At the r2SCAN meta-GGA level, an O atom (bonded to 2 In and 2 Ga; 2.74 Å from the defect) at interstitial H (charge +1; as a hydroxyl; nearest metals In at 2.6 Å, In at 2.6 Å, Zn at 2.8 Å, Ga at 3.0 Å and Ga at 3.0 Å) in reduced-density amorphous InGaZnO4 (ρ = 5.53 g cm⁻³) (remark: such values missed their lab check; a learned potential made the glass; the sign means little, as η is near 1) shows an oxygen-17 quadrupolar coupling C_Q of 2.52 MHz and an asymmetry parameter of the nuclear quadrupole interaction of 0.93.